CaCdSe2 (space group P3m1), neutral Se vacancy; r²SCAN+rVV10; ΔM_tot per vacancy: 0.00 Bohr magnetons
Bi4C5Hf7 (space group #164); r2SCAN meta-GGA; total magnetic moment per atom: 0.00 μ_B/atom
Bi2Ca5I4 (space group #10), H at an interstitial site; a hydrogen-like model (on r²SCAN+rVV10's band mass) (remark: a hydrogen-like estimate); defect acceptor level above the valence band edge: 0.10 eV; depth ΔE of the deepest defect level from the closer of Ec and Ev: 0.10 eV
YFe4P2 (space group P42/mnm); r2SCAN meta-GGA; crystallographic density Dx: 6.40 g/cc; energy above the convex hull of competing phases: 41 meV per atom; cohesive energy (E_coh): 4.87 eV atom⁻¹; DOS(EF): 0.49 per eV per atom